Calculated properties

| formula | symmetry | case | theory | remark | result |
|---|---|---|---|---|---|
| cubic Pu-In compound PuIn2 | #227 | - | HISS | - | magnetization M 1.98 μB/atom |
| Sc4TiCd5 | P4/mmm | - | PET-OMat-S (machine-learned potential) | - | cell volume per atom 21.6 Å3/atom |
| tetragonal LaV2B2 (lanthanum vanadium boride) | #139 | - | hybrid DFT (HSE06) | - | mean density of states in a window of roughly ±0.2 eV centred on EF 0.424 states/eV per atom |
| C10H22 | P-1 | - | HISS | - | calculated minimum direct band gap 8.932 eV |
| cubic Cd3ZnSe4 (cadmium zinc selenide) | #215 | - | DFT (PBEsol) | doubtful | mean high-frequency relative permittivity 8.655; directionally averaged long-wavelength refractive index 2.942 |
| Li3AgI4 | Amm2 | - | MACE-MPA-0 (machine-learned potential) | - | cell volume per atom 34.7 Å3/atom |
| rhombohedral Pb2LaTaO6 (lead lanthanum tantalum oxide) | #148 | - | mBJ | doubtful | conduction-band effective mass 0.58 mₑ |
| YHfFe2CGe2 | Cm | at 5 GPa | WC | - | mean density of states in a window of roughly ±0.2 eV centred on EF 0.507 states/eV per atom |
| D022 niobium trialuminide | #139 | +2.25% shear strain between [100] and [001] | WC | - | mean density of states in a window of roughly ±0.2 eV centred on EF 0.164 states/eV per atom; average Fermi velocity 2.882 10⁵ m/s |
| hexagonal Ce-Pt-Zn compound CePt2Zn3 | #191 | - | DFT (r2SCAN) | - | formation enthalpy -0.73 eV per atom |
| tetragonal SrZn4Ge3 (strontium zinc germanide) | #123 | - | optB88-vdW | - | formation enthalpy -0.19 eV per atom |
| tetragonal Ti2TaVN2 (titanium tantalum vanadium nitride) | #99 | - | DFT (LDA) | - | mean density of states in a window of roughly ±0.2 eV centred on EF 0.477 states/eV per atom |